Calculated properties

With BEEF-vdW on rev-vdW-DF2 geometries, we obtain for an ordered monolayer of the amine C6H7N (R-NH2 → RNH2*, R = phenyl) on (-111) face of bare monoclinic HfO2 (remark: not checked against measurements; a small difference, which magnifies errors; at one density or more, protons moved, so the layer isn't quite the equation's product) a reaction energy ΔEr per molecule inserted into the monolayer (from 2.29 to 4.58 molecules/nm², negative if downhill) of -0.2 eV.

With transition-state theory on r2SCAN+rVV10, we obtain for a Rh monomer at a close-packed step on Ir(100) (remark: this method missed its lab check on barriers) a per-path rate constant for hopping along the foot of the step at 25 °C of 0.0014 s⁻¹, a per-path rate constant for hopping along the foot of the step at 100 °C of 2.0 s⁻¹, a per-path rate constant for hopping along the foot of the step at 250 °C of 7300 s⁻¹ and a per-path rate constant for hopping along the foot of the step at 400 °C of 690000 s⁻¹.

With HSE06-D3(BJ)//r2SCAN+rVV10, we obtain for the reaction O-H* + Ru(tmm)(CO)3 → O-Ru(CO)3(tmm·H)* (Ru(tmm)(CO)3 = tricarbonyl(trimethylenemethane)ruthenium) at a full inhibitor layer of (dimethylamino)trimethylsilane (bound by SiMe3(NMe2) + H* → SiC3H9* + C2H7N; 3.9 per nm²) on a-Ta2O5 with an OH site density of 4.7 sites/nm² (1.27 nm² of surface per supercell) (remark: not checked against measurements; a structure isn't fully relaxed; from a constrained structure, not a true saddle; one patch of a glass that a learned potential made; the slab has a lower form) a transition-state energy relative to the separated reactants of 5.92 eV, an Ea from the adsorbed state of 6.49 eV and an increase in TS energy caused by the inhibitor, relative to the uninhibited surface, each at its best site of 5.79 eV.

Calculations on a Zn atom (bonded to 5 O; 2.86 Å from the defect) at an O vacancy (charge 0; the missing O was bonded to 4 In; nearest metals In at 1.7 Å, In at 1.8 Å, In at 2.5 Å, Zn at 2.9 Å and In at 2.9 Å) in In-Zn-O in the amorphous phase (In:Zn at. ratio 1:2) with r2SCAN meta-GGA (remark: such values missed their lab check; a learned potential made the glass; includes a lasting rearrangement of the glass) yield an electric quadrupole interaction constant C_Q(⁶⁷Zn) of 13.5 MHz and an asymmetry parameter of the nuclear quadrupole interaction of 0.49.

With r2SCAN+rVV10, we obtain for the reaction PH2C(CH3)3(g) → PHC(CH3)3* + H* (dissociative adsorption; PHC(CH3)3 goes to the In atom and H to the P atom) at the two atoms of one dimer (bare In and bare P) on clean InP(001)-2×4 with mixed dimers (2.77 nm² cell) a P-In internuclear distance across the new bond in the optimized product structure of 2.53 Å and a H-P internuclear distance across the new bond in the optimized product structure of 1.42 Å.

With HSE06 on r2SCAN geometries, we obtain for an O atom (bonded to 3 In; 3.34 Å from the defect) at an O vacancy (charge +2; the missing O was bonded to 3 In; nearest metals In at 2.1 Å, In at 2.5 Å, In at 3.3 Å, In at 3.4 Å and In at 3.5 Å) in amorphous In2O3 (remark: such values missed their lab check; a learned potential made the glass; includes a lasting rearrangement of the glass) a ¹⁷O C_Q of 4.49 MHz.

With LAK, we obtain for tetragonal ZrCuSi2 in No. 129 (cell and coordinates from the r²SCAN meta-GGA) a ρλ along the a axis at constant λ of 13.2 ×10⁻¹⁶ Ω m², a c-axis ρ₀λ figure of merit in the constant-mean-free-path approximation of 22.6 ×10⁻¹⁶ Ω m² and a ratio λ/⟨σ⟩ of mean free path to direction-averaged conductivity (constant λ) of 15.3 ×10⁻¹⁶ Ω m².

Calculations on the ligand substitution [Ni(H2O)6]²⁺ + CHN4⁻ ⇄ [Ni(CHN4)(H2O)5]⁺ + H2O in aqueous medium (ligand, in any protonation state: tetrazolate) with r2SCAN-D4/SMD//B3LYP-D4 with 12 explicit outer waters (remark: the same calculation in ωB97M-V/SMD missed its lab check; the method's mean absolute error on like measurements is 1.9 log units) yield a log stability constant (log₁₀ K) at 25 °C of 3.9.

Calculations on the Se adatom defect in free-standing monolayer InSe with HSE06 hybrid DFT (remark: the same atoms are lower as another defect; not checked against measurements) yield a binding energy of the free neutral atom to the sheet (positive if bound) of 1.16 eV.

With LAK with a full core hole on r2SCAN geometries, we obtain for an O atom (neighbours Zn at 1.86 Å (which has 3 O), In at 2.19 Å (5 O), In at 2.28 Å (5 O), In at 2.47 Å (6 O); 3.86 Å from the defect) at an O vacancy (charge 0; the missing O was bonded to 3 In and 1 Ga; nearest metals In at 1.5 Å, In at 1.9 Å, Ga at 2.4 Å, In at 2.8 Å and Zn at 3.2 Å) in In-Ga-Zn oxide (amorphous, 2:1:1 metal atomic ratio) (1 eV line broadening, absolute energy scale set by the measured peak of ZnO) (remark: not checked against measurements; a learned potential made the glass; includes a lasting rearrangement of the glass) an absolute height of the 1st of 3 peaks in the oxygen K-edge absorption spectrum of 1.18 Mb, a σ_abs at O K-edge peak 2 of 3 of 0.68 Mb and a maximum cross-section of the 3rd of 3 peaks in the O K-edge absorption spectrum of 0.39 Mb.

With scalar-relativistic PBE0, we obtain for the C + Sb system (two neutral atoms in free space) (lowest electronic state found, relative to the separated-atom limit) (remark: not checked against measurements; the basis may hold a barely bound electron too tightly) an interaction energy at a separation of 0.15 Å of 10048.4 eV.

With ωB97M-V, we obtain for the gas-phase reaction BiH2Cl → BiH + HCl a modulus of the imaginary harmonic frequency of the transition structure of 883 cm-1, an internuclear distance of the partially broken Bi-H bond in the activated complex of 2.008 Å, an internuclear distance of the partially broken Bi-Cl bond in the activated complex of 2.725 Å and a Cl···H separation in the TS structure for the nascent bond of 1.507 Å.